Calculated properties

* rearranged a-Si3N4 slab with NH2 and NH species, recoil ejection of Si(NH2) from the surface, single 15.18 eV recoil event, entire Si(NH2) fragment knocked perpendicularly away from the surface, initially held by 3 Si–N bonds with its Si atom 2.25 Å lower than the highest atom, lateral cell area 1.16 nm², 0 K: r2SCAN molecular dynamics (remark: a learned potential made the glass) PE gain (t = 132.42 fs) 11.16 eV, PE gain (t = 186.79 fs) 11.58 eV
* tetragonal Al1 N2 Ti1 (I41/amd, No. 141), V_Ti–F complex, F next to 2 Ti and 5 N and 1 Al, one Al atom moved from its own site to a site of Ti, including the vacancy's formation, F taken from F2 gas, removed Ti referred to the pure element: r²SCAN (remark: not checked against measurements) solution energy E_sol excluding zero-point energy 2.58 eV, zero-point-corrected energy of solution ΔE_sol 2.63 eV
* aqueous cleavage of the Si-O bond of Si(OH)-O at a corner of the cube Si8O12, whose other corners bear H (a cluster model of SiO2) by OH⁻, extra explicit waters: 3, etchant: 1 M, mechanism: associative: PBE0-D3(BJ)/SMD//B3LYP-D4 (remark: this method missed its lab check) effective activation Gibbs energy at 25 °C (maximum rise above the lowest preceding minimum, reactants included) 73.0 kJ/mol, log₁₀(k_TST/s⁻¹) per bond (25 °C, [etchant] = 1 M) 0.0
* unsupported (001) nanosheet comprising 6 cationic layers of orthorhombic Pca21-ZrO2, polar axis ∥ c, 1 (O → NH)/27 Å² on each face, +/− faces defined by as-cut P: r2SCAN+rVV10 (remark: not checked against measurements; the film left that phase as it relaxed, and what it became depends on the search) ⟨M–O⟩ bond length of 4-coordinated O at the positive polar (P⁺) termination 2.24 Å, average Bader charge of 4-fold coordinated O on the positive polar surface -1.38 e
* α-quartz SiO2 (P3221, No. 154), S_O-Al_Si pair, charge +1, atom: O with 1 Si at 1.73 Å, 1 S at 1.79 Å and 1 Al at 1.87 Å, 1.2 Å from the defect: PBEsol ΔSCF on r2SCAN geometries (remark: such values missed their lab check) O 1s core-level binding energy shift from the defect-free crystal 2.24 eV
* O adatom on Pt(111): RPBE (remark: the same calculation in r2SCAN+rVV10 missed its lab check on barriers) hopping barrier along the easiest diffusion direction 0.575 eV
* tetragonal SrTiO3, Al_Ti, charge 0, spin 1/2, about C1 symmetry, nucleus: O with 2 Ti at 1.95 to 2.01 Å and 2 Sr at 2.64 to 2.65 Å, 2.72 Å from the atom with the most spin: HSE06 (remark: this charge is never the stable one; some of the distortion may be the host's own) smallest-magnitude principal value of the ¹⁷O hyperfine tensor 1.89 MHz, ¹⁷O A-tensor eigenvalue of intermediate magnitude 2.08 MHz, largest-magnitude principal value of the ¹⁷O hyperfine tensor -32.3 MHz, core correction A1c to the ¹⁷O Fermi-contact hyperfine coupling 9.93 MHz
* clean Si(111)-2×2 with adatoms, band of the Si-Si stretch of SiH2 bonded to Cl and Si (mixed with the motion of the slab's own bonds; one mode per cell) at the reacting site after the step SiH2Cl2(g) → SiH2Cl* + Cl* (at an adatom and the nearest rest atom (bare Si and bare Si)), 1.5 nm² surface cell: PBEsol (remark: the product may have lower forms) ν̃_harm 435 1/cm
* bare molybdenum(110), reaction AcOH → C2H3O* + O* + H* (in which further bonds part too; AcOH = acetic acid), surface cell area 1.12 nm²: rev-vdW-DF2//r2SCAN+rVV10 (remark: r2SCAN+rVV10 missed its lab check on barriers; the adsorbed molecule has a nearly broken bond) activation energy Ea referenced to the adsorbed state 0.48 eV
* gas-phase oxidative addition RhCp + H2 → RhH2Cp: r2SCAN-D4//ωB97X-D3(BJ) (remark: the same calculation in ωB97M-V missed its lab check on transition metals' reaction enthalpies) heat of reaction ΔH at 298 K -143.9 kJ/mol
* O-site vacancy in amorphous quaternary In–Ga–Zn–O, In:Ga:Zn = 2:1:1, realization no. 3 of the 171-atom cell: r²SCAN (remark: a learned potential made the glass; not checked against measurements; the RPA puts such levels lower in energy) (+2/0) charge transition level below the conduction band minimum, between the most stable site of each charge state -0.50 eV
* organosilicate glass (SiCOH) with two methyl groups to three Si (modelled as Si27C18O45H54), one H2 molecule, at one cell's bottleneck, centred 1.9 Å from the nearest atom of the undisturbed glass, closest contact H to H 2.34 Å, at the transition state: r2SCAN+rVV10 (remark: the glass is a bond-switching model) ω_harm of the guest (highest mode, fixed host) 4380 1/cm, 2nd highest harmonic vibrational wavenumber of the guest in the rigid glass 370 1/cm, 3rd highest harmonic vibrational wavenumber of the guest in the rigid glass 270 1/cm, harmonic vibrational frequency of the guest's 4th highest mode with the glass atoms frozen 240 1/cm, harmonic vibrational frequency of the guest's 5th highest mode with the glass atoms frozen 220 1/cm
* AlF3 adsorbed on Al/Rh-terminated RhAl(110): r2SCAN+rVV10//rev-vdW-DF2 (remark: the same calculation in rev-vdW-DF2 missed its lab check on binding energies) Gibbs free energy change on adsorption (harmonic) at 200 °C and 10 Pa -1.01 eV, Gibbs free energy change on adsorption (harmonic) at 300 °C and 10 Pa -0.76 eV, Gibbs free energy change on adsorption (harmonic) at 400 °C and 10 Pa -0.51 eV
* Mo_Ni in a-Ni50Ta50, mean value over the sites sampled: RPBE on r2SCAN geometries (remark: not checked against measurements; a learned potential made the glass; only 2 sites gave a value) site-substitution energy against elemental bulk Mo and Ni 1.01 eV
* monoclinic HfO2 (P21/c), interstitial Co, net spin 1 μB at charge 0 and 0 μB at charge -1: HSE06 (remark: a lower electronic state was found; the host also self-traps holes; such energies were too low in their lab check) Eem for hole capture at q = -1 (vertical, if radiative) 4.18 eV
* polar Pca2₁ phase of HfO2 with 3.12 cat.% Ca and compensating vacancies on 1.56% of O sites, (111) growth plane, -1% biaxial strain, disorder represented by a single quasi-random Hf31CaO63 supercell: r2SCAN+rVV10 (remark: not checked against measurements) tr(ε^S)/3 (static, relative) 20.3, static relative permittivity εr along the film normal at constant strain 21.3, mean electronic dielectric constant 4.68, εaa(0) at fixed strain, a being the long axis 18.2, constant-strain static dielectric constant, b-axis component 21.4, static k value along the polar c axis at fixed strain 21.3